Simulation summary

Within r²SCAN+rVV10, R-3 BaSnF6(11-20) on R-3m BaGeF6(11-20) is found to have an ideal work of separation of 0.788 J/m^2, a minimum atom–atom distance between film and substrate of 2.70 Å and a potential step due to the interface dipole of 0.275 eV.
Within vdW-DF-cx, MgTi2N2 (P-3m1) is found to have an atomic volume of 14.8 Å³ per atom.
Within r²SCAN+rVV10, tetragonal GeO2(110)/trigonal BaZnO2(01-12) is found to have an ideal work of separation of 1.71 J/m^2, a minimum atom–atom distance between film and substrate of 1.78 Å and a potential step due to the interface dipole of 2.42 eV.
InxAl1−xP (x = 0.4375)/MgS (substrate: Ge(110)) was studied in HSE06 with spin–orbit coupling (remark: this method failed a lab check: barrier for electrons), where its electron barrier from In0.4375Al0.5625P into MgS equals 0.384 eV.
Within r²SCAN+rVV10, trigonal HfS2(0001)/c-BN(110) is found to have an ideal work of separation of 0.298 J/m^2, a minimum atom–atom distance between film and substrate of 3.23 Å and a potential step due to the interface dipole of 0.0941 eV.
Within HSE06 with spin–orbit coupling, InxGa1−xAs (x = 0.3125)/In0.75Ga0.25As0.1875P0.8125 (substrate: In0.25Ga0.75As(001)) is found to have an electron barrier from In0.3125Ga0.6875As into In0.75Ga0.25As0.1875P0.8125 of 0.196 eV, a hole barrier from In0.3125Ga0.6875As into In0.75Ga0.25As0.1875P0.8125 of 0.337 eV, a calculated band gap of In0.3125Ga0.6875As of 0.809 eV and a calculated band gap of In0.75Ga0.25As0.1875P0.8125 of 1.34 eV.
the yttrium carbide Y3C5 (P4/mmm, no. 123) was studied in r2SCAN meta-GGA, where its magnetization M equals 0.00 μB per atom.
the tetragonal SnO2(100)/cubic KZnF3(110) heterojunction was studied in r²SCAN+rVV10 with HSE06 band edges, where its hole barrier from SnO2 into KZnF3 equals 1.26 eV and its electron barrier from KZnF3 into SnO2 equals -2.27 eV.
Within r²SCAN+rVV10, hexagonal Ru(10-10)/cubic SrTiO3(100) (remark: this method failed a lab check: work of separation) is found to have an ideal work of separation of 2.33 J/m^2.
Within r²SCAN+rVV10 with HSE06 band edges, the hexagonal BN(0001)/orthorhombic Ba2PdF6(111) heterojunction is found to have a hole barrier from BN into Ba2PdF6 of -0.0462 eV and an electron barrier from Ba2PdF6 into BN of 1.45 eV.
Within r²SCAN+rVV10, 4H-CdBr2(0001) [4H polytype]/cubic CdS(111)B, fit 2 is found to have an ideal work of separation of 0.309 J/m^2, a minimum atom–atom distance between film and substrate of 3.16 Å and a potential step due to the interface dipole of -0.539 eV.
cubic CsBr(110) with a fcc Au(111) overlayer was studied in r²SCAN+rVV10 with HSE06 band edges (remark: this method failed a lab check: a barrier's change between two metals on one substrate), where its n-type Schottky barrier height equals 3.40 eV and its p-type Schottky barrier height equals 2.16 eV.
Within r²SCAN+rVV10 with HSE06 band edges, the rock-salt LiF(100)/tetragonal Ba2SnO4(001) heterojunction is found to have a hole barrier from LiF into Ba2SnO4 of -3.34 eV and an electron barrier from Ba2SnO4 into LiF of 4.08 eV.
Within r²SCAN+rVV10, bcc Ta(100)/hexagonal GaN(10-10) is found to have a minimum atom–atom distance between film and substrate of 2.11 Å and a potential step due to the interface dipole of -0.108 eV.
Within r²SCAN+rVV10, rock-salt LiF(100)/tetragonal BaMoO4(001) is found to have an ideal work of separation of 0.456 J/m^2, a minimum atom–atom distance between film and substrate of 2.16 Å and a potential step due to the interface dipole of -0.158 eV.
InxGa1−xAs (x = 0.0625)/AlP (substrate: GaAs0.19P0.81(110)) was studied in HSE06 with spin–orbit coupling, where its electron barrier from In0.0625Ga0.9375As into AlP equals -0.301 eV, its hole barrier from In0.0625Ga0.9375As into AlP equals 1.37 eV, its calculated band gap of In0.0625Ga0.9375As equals 1.17 eV and its calculated band gap of AlP equals 2.24 eV.
Within r²SCAN+rVV10, GaInO6Te (P42nm, no. 102) is found to have a bulk modulus B of 203 GPa.
Within r²SCAN+rVV10, the Rh(111)–1L MoS2 interface is found to have a rigid work of separation of 1.53 J/m^2, an interlayer spacing at the contact of 2.22 Å, a contact work function of 5.27 eV and a vacuum level shift on adding the 2D layer of -0.238 eV.
Within r²SCAN+rVV10, β-Ta2N(10-10)/hexagonal GaN(10-10) (remark: this method failed a lab check: work of separation) is found to have an ideal work of separation of 2.97 J/m^2.
Within r²SCAN+rVV10 with HSE06 band edges, zinc-blende BeTe(110) with a hexagonal Hf3Al3C5(0001) overlayer (remark: this method failed a lab check: a barrier's change between two metals on one substrate) is found to have an n-type Schottky barrier height of 1.56 eV and a p-type Schottky barrier height of 0.823 eV.
Within r²SCAN+rVV10, bcc Nb(110)/cubic CdF2(110), fit 2 (remark: this method failed a lab check: work of separation) is found to have an ideal work of separation of 2.39 J/m^2.
Within r²SCAN+rVV10 with HSE06 band edges, the cubic SrS(100)/rhombohedral RbYS2(10-14) heterojunction is found to have a hole barrier from SrS into RbYS2 of -0.158 eV and an electron barrier from RbYS2 into SrS of 0.0378 eV.
Within r2SCAN meta-GGA, the barium yttrium titanium oxide Ba6Y2Ti4O17 (P63/mmc, no. 194) is found to have a crystallographic density Dx of 5.37 g/cc, a decomposition energy (negative if stable) of -9 meV per atom and a cohesion energy of 6.46 eV/atom.
Im-3m W(110) on Fm-3m CoSi2(110), fit 4 was studied in r²SCAN+rVV10, where its ideal work of separation equals 4.76 J/m^2, its minimum atom–atom distance between film and substrate equals 2.35 Å and its contact potential equals -0.159 eV.